Si(001)-(2×1):H, reaction SiH3CH3(g) + H* → SiH2CH3* + H2(g) (exchange with a surface group; the two bonds swap partners) at a surface Ge atom next to Ge, 2.36 nm² supercell by HSE06-D3(BJ)//r2SCAN+rVV10 with a ωB97M-V cluster correction (remark: not checked against measurements) -> energy of adsorption of the unreacted species (exothermic taken as negative) -0.32 eV, reaction energy from separated reactants to separated products -0.29 eV, ΔE_rxn from separated reactants to products still adsorbed on the surface -0.32 eV, ΔE for desorption of the volatile product 0.03 eV
SiH3Cl adsorbed on the bare (111) facet of Cu, coverage 1.14 per nm², reacted: split into SiH2Cl (on Cu) and H (on Cu), 1 Si-H bond opened by RPBE (remark: the same calculation in r2SCAN+rVV10 missed its lab check; other products may be lower) -> adsorption energy of the reacted state relative to the gas-phase molecule (negative if exothermic) -0.13 eV
aqueous WO2(OH)-OWO2OH + H3PO4 reaction (W–O cleavage, WO3 cluster model), plus 3 explicit H2O, etchant conc. 1 M, route beginning with attachment of the incoming group to the metal by PBE0-D3(BJ)/SMD//B3LYP-D4 (remark: this method missed its lab check; no saddle was found, so a constrained structure stands in for it; in ωB97M-V/SMD it lies below a neighboring minimum, so is no barrier from that side; includes the metal's uptake of water; the metal may hold too few waters; forms with a further bridge, which can be much lower, were left out) -> ΔG‡ for W-O bond cleavage via TS3 measured from the separated reactants at 25 °C -6.9 kJ mol⁻¹
Ti2CN (space group I41/amd), Cu migration by the vacancy mechanism, an ordered alloy, on Ti's site, paired with a vacancy of Ti by optB86b-vdW on r2SCAN geometries (remark: not checked against measurements; activation energies built on it missed their lab check) -> Em (3D) 3.41 eV, E_saddle,max (solute hops) − E_min (solute–vacancy pair) 0.75 eV
Si adatom on the Nb/Si-terminated C40-NbSi2(11-20) surface, most stable bulk-truncated termination by r2SCAN meta-GGA (remark: not checked against measurements; this ideal face wouldn't be stable in equilibrium) -> Vineyard frequency prefactor, [001] crossing hop 160 THz, size of the imaginary frequency along the reaction coordinate at the transition state, jump across [001] 3.4 THz
wurtzite GaN with Gd on 33.3% of the cation sites, (0001) film at -2% biaxial strain, one quasi-random Ga32Gd16N48 cell by DFT-LDA (remark: not checked against measurements) -> piezoelectric coupling coefficient kt^2 3.4 %
clean Al(111), Cl atom (bonded to Al of the surface) of the adsorbed product of the step MoCl4* → MoCl3* + Cl* (earlier: MoCl5 dissociates at its bond to Cl), surface coverage 0.91 nm⁻² by PBEsol ΔSCF on r2SCAN+rVV10 geometries (remark: not checked against measurements; the product may have lower forms) -> Cl 2p3/2 binding energy shift relative to Cl bonded to H in gas-phase HCl (work function of the adsorbate-free surface added) -4.76 eV
H-terminated Ge(001)-(2×1) except at the reaction site, reaction PH2C(CH3)3(g) → PHC(CH3)3* + H* (dissociative adsorption) at the two atoms of one dimer (bare Ge and bare Ge), 2.56 nm² surface cell by RPBE//r2SCAN+rVV10 (remark: not checked against measurements) -> precursor-state adsorption energy before reaction (negative = bound) -0.41 eV, reaction energy ΔE, separated reactants → product -0.65 eV
the reaction HCl* → Cl* + H* on Ru(0001) precovered with 7.9 Cl per nm², 1.02 nm² cell by r2SCAN+rVV10//rev-vdW-DF2 (remark: not checked against measurements) -> ΔE_rxn (species adsorbed separately) -0.27 eV
aqueous cleavage of the Si-N bond of Si(NH2)2-NH in the ring Si(NH2)2NH(SiH2NH) (a cluster model of silicon nitride) by F⁻, microsolvated by 3 extra waters, 1 mol/L etchant, associative route by ωB97M-V/C-PCM//B3LYP-D4 (remark: this method missed its lab check) -> Gibbs free energy of the reactant complex relative to the separated reactants at 25 °C 36.4 kJ mol⁻¹, relative Gibbs energy of TS1 (Si-F formation, 25 °C, separated reactants taken as zero) 57.9 kJ mol⁻¹, free-energy difference at 25 °C (first intermediate, an adduct, minus separated reactants) 23.8 kJ mol⁻¹, free energy of the hydrogen-transfer transition state TS2 with respect to the isolated reactants at 25 °C 31.7 kJ mol⁻¹, Gibbs free energy of the second intermediate (adduct) relative to the separated reactants at 25 °C 26.5 kJ mol⁻¹, relative free energy of the product complex (PC) at 25 °C, with the sum of the isolated reactants set to zero -56.9 kJ mol⁻¹
1L-NbOCl2 in the NbOI2-type phase, at -2% strain along the halogen-bridged axis with the other axis held, relaxed from a polar start by DFT-LDA (remark: not checked against measurements) -> calculated Eg 0.59 eV
free-standing ZrO2 slab (parent phase: monoclinic P21/c, orientation: (100), cation layers: 6), 28 Å² surface cell, 2 × (one O swapped for 2 F) on each of the top and bottom faces by r2SCAN+rVV10 (remark: not checked against measurements) -> CN_eff (cation layer 1 from the surface, two-face average) 6.7, CN_eff (cation layer 2 from the surface, two-face average) 6.7, CN_eff (cation layer 3 from the surface, two-face average) 6.7
gas-phase dissociative ionization e⁻ + RuMe3 → RuMe2⁺ + CH3 + 2 e⁻ by r2SCAN-D4//ωB97X-D3(BJ) (remark: not checked against measurements) -> thermochemical reaction threshold ΔE(0 K) 9.62 eV
Si-terminated TiSi(210) (lattice constants b < c < a) with adsorbed HCl by rev-vdW-DF2 (remark: this method missed its lab check) -> surface binding energy of the adsorbate, Eb (negative if bound) -0.47 eV
amorphous In-Ga-Zn oxide (In:Ga:Zn = 1:1:2), In atom (bonded to 5 O; 3.82 Å from the defect) at an O vacancy (charge 0; the missing O was bonded to 1 Ga and 2 Zn; nearest metals Ga at 1.5 Å, Zn at 1.6 Å, Zn at 1.7 Å, Zn at 3.2 Å and Ga at 3.3 Å) by r2SCAN meta-GGA (remark: not checked against measurements; a learned potential made the glass; with the core hole its sign may differ) -> In 1s binding energy shift in the initial-state approximation, relative to the In mean in the pristine film -0.06 eV, In 1s binding energy shift without final-state effects, relative to the same atom in the absence of the defect -0.02 eV
activated complex through which SiH3N(CH3)2 and AlCl3 exchange ligands in the gas phase to form SiH2ClN(CH3)2 and AlHCl2, reaction path with spin multiplicity 1 by ωB97X-D3(BJ) -> bond-forming Al···H distance 1.64 Å, Mayer bond index for the forming Al-H bond 0.52
scission of SiH2Cl* into SiHCl* and H* on the (100) face of the δ phase of Ni2Si terminated by Ni (axes b < a < c) by optB88-vdW//rev-vdW-DF2 (remark: not checked against measurements) -> ΔE_rxn (species adsorbed separately) 0.30 eV
(111) surface of silicon with one H atop every top-layer Si atom, etch step (*Si)2SiF2 + HCl(g) → (*Si)SiClF2 + *SiH (HCl breaking the Si-Si back bond; once the site has reacted with 1 HF), 1.15 nm² surface cell by rev-vdW-DF2//r2SCAN+rVV10 (remark: r2SCAN+rVV10 missed its lab check on barriers) -> activation energy Ea, referenced to the adsorbed state 1.37 eV, ETS relative to the separated reactants 1.18 eV, backward reaction barrier 1.76 eV
gaseous GaH, name: gallium monohydride by ωB97M-V//ωB97X-D3(BJ) (remark: not checked against measurements) -> adiabatic ionisation potential (AIP) 8.45 eV, EA_vert 0.03 eV
a-In-Zn-O (cation ratio In:Zn = 2:1), In atom (bonded to 4 O and 1 H; to 5 O without the defect; 1.89 Å from the defect) at an O vacancy holding one H (charge +1; as H on metal; the missing O was bonded to 2 In and 2 Zn; nearest metals In at 2.1 Å, Zn at 2.2 Å, Zn at 2.6 Å, In at 2.6 Å and Zn at 3.3 Å) by r2SCAN meta-GGA (remark: such values missed their lab check, which had only other elements; a learned potential made the glass) -> indium-115 quadrupolar coupling C_Q 267 MHz, ηQ 0.82
reaction Ru(CH3)Cl3* + H* → RuCl3* + CH4* on Al-terminated RuAl(100) by r2SCAN+rVV10//rev-vdW-DF2 (remark: the same calculation in rev-vdW-DF2 missed its lab check) -> activation energy Ea (reference: reactants adsorbed separately) 0.68 eV
Mg–Ru pair (neutral atoms, isolated), lowest-energy electronic state found by scalar-relativistic r2SCAN -> ε_HOMO(R = 0.5 Å) -5.39 eV, ε_HOMO(R = 0.6 Å) -4.84 eV, ε_HOMO(R = 0.7 Å) -5.36 eV, ε_HOMO(R = 0.8 Å) -4.12 eV, ε_HOMO(R = 0.9 Å) -3.56 eV, ε_HOMO(R = 1 Å) -4.41 eV
α-GeSe (space group Pnma), N on Se's site by HSE06 hybrid DFT (remark: not converged with the cell's size; a charge may not be stable; not checked against measurements) -> (+/0) thermodynamic transition level above the valence band edge 0.09 eV, (+/0) thermodynamic transition level below the conduction band edge 1.26 eV, (0/-) thermodynamic transition level above the valence band edge 0.16 eV, (0/-) thermodynamic transition level below the conduction band edge 1.20 eV
4H-CSi (space group No. 186), As-F pair (As(Si)–F(i)), lowest-energy structure taken separately for each charge by DD-r2SCAN (remark: the pair may not be bound; not checked against measurements) -> relaxation volume at charge +2, Fermi level at the top of the valence band 11.9 Å3, relaxation volume in charge state +2 with the Fermi level at the conduction band minimum 12.9 Å3, dE_f/dε_∥ ((001) biaxial strain, tension positive, charge state +2, EF = E_VBM) -181 meV/%, strain derivative of the defect formation energy for uniaxial stress along [100] (tensile strain positive), charge state +2, EF at the VBM, minimum over defect orientations -73 meV/%, maximum strain derivative of the defect formation energy over orientations, uniaxial tension along [100], charge state +2, Fermi level at the VBM -70 meV/%
Rh (space group Fm-3m), free-standing 1.14 nm thick (100) film, 6 atomic layers, with 6.9 F atoms/nm² adsorbed in an ordered layer on the top face by RPBE on rescaled r2SCAN geometries -> density of states at the Fermi energy per conductor atom 1.44 states/(eV atom)
amorphous indium gallium zinc oxide with an atomic ratio of In:Ga:Zn = 1:3:6, O atom (neighbours Ga at 1.79 Å (which has 4 O), Zn at 1.96 Å (3 O), In at 2.14 Å (5 O); 2.43 Å from the defect) at interstitial H (charge -1; as H on metal; nearest metals Zn at 1.7 Å, In at 1.8 Å, In at 2.7 Å, Zn at 3.3 Å and In at 3.4 Å) by LAK ΔSCF on r2SCAN geometries (remark: not checked against measurements; a learned potential made the glass; usually not the lowest form at this charge; without the cell's charged background, about 0.2 eV higher per unit of positive charge) -> O 1s BE shift vs. mean O BE of the defect-free film -0.30 eV
reaction CoH(tmeda)Cl* → Co(tmeda)Cl* + H* on Al/Co-terminated CoAl(110), tmeda: tetramethylethylenediamine by harmonic transition-state theory on RPBE//rev-vdW-DF2 (remark: the program warned about an electronic state) -> log10 of the forward rate constant in s⁻¹ at 200 °C 9.7, log10 of the forward rate constant in s⁻¹ at 300 °C 10.3, log10 of the forward rate constant in s⁻¹ at 400 °C 10.7
amorphous indium gallium zinc oxide with an atomic ratio of In:Ga:Zn = 1:1:4, Zn atom (bonded to 4 O; 2.53 Å from the defect) at an O vacancy holding two H (charge +2; as one H on metal and a hydroxyl; the missing O was bonded to 1 In and 3 Zn; nearest metals Zn at 1.9 Å, Zn at 2.0 Å, Zn at 2.4 Å, In at 2.6 Å and Ga at 3.1 Å) by HSE06 on r2SCAN geometries (remark: such values missed their lab check; a learned potential made the glass) -> ⁶⁷Zn quadrupolar coupling constant C_Q -32.5 MHz
amorphous indium gallium zinc oxide with an atomic ratio of In:Ga:Zn = 1:3:2, O atom (neighbours Ga at 1.88 Å (which has 4 O), Ga at 1.98 Å (4 O), Zn at 2.03 Å (4 O); 2.73 Å from the defect) at interstitial H (charge -1; as H on metal; nearest metals Ga at 1.6 Å, Zn at 2.0 Å, Ga at 2.6 Å, Ga at 2.9 Å and Ga at 3.0 Å) by HSE06 on r2SCAN geometries (remark: such values missed their lab check; a learned potential made the glass; usually not the lowest form at this charge) -> C_Q (e²qQ/h) of ¹⁷O 5.21 MHz, ηQ 0.81
Pd–W pair (neutral atoms, isolated), lowest electronic state found, classical scattering, repulsive part of the potential, vs. center-of-mass energy by scalar-relativistic ωB97M-V (remark: not checked against measurements) -> momentum-transport cross section for collisions at 100 eV 4.91 Å², momentum-transport cross section for collisions at 300 eV 3.30 Å², momentum-transport cross section for collisions at 1000 eV 1.97 Å², momentum-transport cross section for collisions at 3000 eV 1.12 Å²
amorphous indium gallium zinc oxide with an atomic ratio of In:Ga:Zn = 1:2:1, O atom (bonded to 2 In and 2 Zn; 3.56 Å from the defect) at an O vacancy holding one H (charge -1; as H on metal; the missing O was bonded to 3 Ga; nearest metals In at 1.6 Å, Zn at 1.7 Å, In at 2.6 Å, Ga at 2.7 Å and Zn at 3.9 Å) by HSE06 on r2SCAN geometries (remark: such values missed their lab check; a learned potential made the glass; metals trap two of the electrons, and in HSE06 such forms are almost never as stable as charge +1) -> C_Q (e²qQ/h) of ¹⁷O 3.68 MHz
HF2⁻-induced splitting of the Si–N bond of the water-solvated silicon nitride cluster Si(NH2)2F-NHSiH3, microsolvated by 6 extra waters, 1 mol/L etchant, associative route by ωB97M-V/SMD//B3LYP-D4 (remark: this method missed its lab check) -> electronic energy ΔE of the third reaction intermediate (adduct) measured from the separated reactants -74.2 kJ mol⁻¹, electronic energy of the fourth transition structure (breaking of the Si–N bond) measured from the reactants at infinite separation -45.7 kJ mol⁻¹, electronic energy of the product complex relative to the isolated reactants -128.6 kJ mol⁻¹